crystal  space group  theory  remark  E_form [eV atom⁻¹]  observed
CoIrGe2Si2  No. 166  HSE06 hybrid DFT  -  -0.2  -
titanium monoaluminide (TiAl)  No. 11  HSE06 hybrid DFT  doubtful: it includes the strain energy of another functional's geometry  -0.4  TiAl (L10 (γ), P4/mmm): formation enthalpy = -75.3 kJ/mol, or -0.39 eV/atom (298 K)
Mg3Zn2Sn  No. 123  SOGGA  -  -0.1  -
Cu2PSe4  I-42m  r2SCAN meta-GGA  -  -0.2  -
LaAuSn  No. 194  HSE06 hybrid DFT  doubtful: it includes the strain energy of another functional's geometry  -0.9  -
TiAuZnSi  No. 47  HSE06 hybrid DFT  -  -0.3  -
ordered TaMo0.5W0.5C  No. 156  MS-B86bl  -  -0.3  -
WMo2Pt  P4/mmm  PET-OMAD-S (machine-learned potential)  -  -0.1  -